First-principles data

r2SCAN meta-GGA run on NaCl-type silver(I) chloride, substitutional gold impurity at the silver site (Au_Ag), 1 in 16 (remark: doubtful: it includes the strain energy of another functional's geometry) finished: ΔE_sub = 1.30 eV
GGA-PBE run on tetragonal NaGa4 in I4/mmm, substitutional cadmium impurity at the sodium site (Cd_Na), 1 in 5 (remark: doubtful: it includes the strain energy of another functional's geometry) finished: ΔE_sub = 1.16 eV
BLYP run on Ge2Si3 in C2/m, In substituting for Ge (next to 3 Ge and 1 Si), 1 in 12 (remark: doubtful: it includes the strain energy of another functional's geometry) finished: ΔE_sub = 0.79 eV
PET-OMat-S (machine-learned potential) run on clausthalite (lead(II) selenide), substitutional indium impurity at the lead site (In_Pb), 1 in 16 finished: ΔE_sub = 0.42 eV